DFT results

DFT (r2SCAN) run on tetragonal La2O2Te (I4/mmm, #139) finished: bulk modulus = 72 GPa
DFT (r2SCAN) run on tetragonal BeAl2CSe2 (I-4m2, #119) finished: bulk modulus = 100 GPa
DFT (r2SCAN) run on orthorhombic CsLaSiO4 (P212121, #19) finished: bulk modulus = 30 GPa
r2SCAN+U run on hexagonal ScMo3O7(OH) (P63mc, #186) finished: bulk modulus = 144 GPa
r2SCAN+U run on trigonal KCuRh2O4 (P-3m1, #164) finished: bulk modulus = 152 GPa
r2SCAN+rVV10 run on B1 NdTe finished: bulk modulus = 65 GPa
DFT (r2SCAN) run on tetragonal Sc14Ni3Ga3 (P42/nmc, #137) finished: bulk modulus = 76 GPa
DFT (r2SCAN) run on rhombohedral Li4TaNb3O12 (R3, #146) finished: bulk modulus = 121 GPa
r2SCAN+U run on CoRh2O4 (Pnma) finished: bulk modulus = 202 GPa
DFT (r2SCAN) run on Ba2Pd(PO4)2 (C2/m) finished: bulk modulus = 67 GPa
DFT (r2SCAN) run on Lu3HfCu4Sn4 (P-43m) finished: bulk modulus = 97 GPa
r2SCAN+rVV10 run on Ag2Ti2O2(AsO4)(PO4) (Pna21) finished: bulk modulus = 73 GPa